Calculated properties

r2SCAN run on La5Mg4Ga4 (I4/m) (remark: elastically unstable) finished: elastic constant (C16) = 10.0 GPa
r2SCAN+U run on EuAl2Se2S2 (Cccm) finished: mean spins with what they induce (Eu) = 6.98 μB
r2SCAN run on HfTiNb (C2/m) finished: mean interband ε2 from 800 to 2500 nm = 56
r2SCAN run on Li2AcRhH8 (P-3m1) finished: gap slope with pressure = 13.4 meV/GPa, calculated gap slope with log volume = -0.69 eV, calculated least direct gap slope with log volume = 2.27 eV, hydrostatic bulk modulus = 51.3 GPa
r2SCAN run on Na2PbMgF6 (R3) finished: distance to the next valence band = 1.56 eV
r2SCAN run on NiPtZn3 (C2/c) finished: unscreened plasma energy of free electrons = 6.32 eV, least unscreened plasma energy over polarisations = 5.51 eV, lowest plasmon = 14.86 eV, plasmonic quality −ε1/ε2 at 633 nm = 0.30, sunlight absorbed by an opaque piece = 34 %, daylight through a 10 nm film = 26 %
r2SCAN run on Sr2AuZn4Si3 (P-4m2) finished: interband ε2 (3 eV) = 18, interband ε2 (5 eV) = 6.7
r2SCAN+U run on Ni2MnRhO6 (R3) finished: nearest neighbours (Mn–O) = 1.91 Å, nearest neighbours (Ni–O) = 1.98 Å, nearest neighbours (Rh–O) = 1.98 Å
HSE06 run on ZnGaF5 (Immm) finished: calculated least direct gap = 6.90 eV, calculated band gap with spin-orbit coupling = 6.55 eV
r2SCAN+rVV10 run on SrThP2S8 (P4_2/mbc) finished: energy above hull = 0.0 meV/atom, cohesive energy = 4.58 eV/atom, density = 3.57 g/cm³, formation energy with spin-orbit coupling = -1.244 eV/atom
r2SCAN run on Ba2SrSbO6 (Fm-3m) finished: energy of formation = -2.45 eV/atom
r2SCAN run on Mn2NiRhN (P4/mmm) finished: plasma frequency = 3.57 eV, rms Fermi velocity = 3.66 ×10⁵ m/s, resistivity times mean free path = 15.8 ×10⁻¹⁶ Ω m², lowest plasma frequency = 3.31 eV, highest plasma frequency = 4.04 eV, resistivity times mean free path along best axis = 15.5 ×10⁻¹⁶ Ω m²
HSE06 run on K2Li2SrF7 (C2/m) finished: sizes of the largest moments within atomic spheres (F) = 0.48 μB
r2SCAN run on Nb4MnSi3 (I4/mcm) finished: field gradient Vzz (Nb) = 3.03 ×10²¹ V/m², field gradient's asymmetry (Nb) = 0.53, quadrupole coupling size (Nb) = 23.4 MHz, highest NQR line (Nb) = 3.81 MHz, field gradient Vzz (Mn) = -4.73 ×10²¹ V/m², field gradient's asymmetry (Mn) = 0.23
r2SCAN run on CrNi6Sb (P4/mmm) finished: sizes of spin moments (with spin-orbit coupling, Cr) = 2.50 μB, net spin moment (with spin-orbit coupling) = 2.91 μB per formula unit
r2SCAN+rVV10 run on C2H8Cl2CuN4 (C2/c) finished: elastic constant (C11) = 24.8 GPa, elastic constant (C12) = 12.0 GPa, elastic constant (C13) = 10.5 GPa, elastic constant (C22) = 33.9 GPa, elastic constant (C23) = 10.6 GPa, elastic constant (C33) = 24.6 GPa